Calculated properties

1. ordered Cd<sub>0.75</sub>Hg<sub>0.25</sub>SnS (space group Cm): WC formation energy -0.25 eV per atom